First-principles data

Crystal  Symmetry  Functional  Remark  Hole mass (harmonic mean over directions) [m_e]
BaPdO3  P63/mmc  SCAN  doubtful  2.946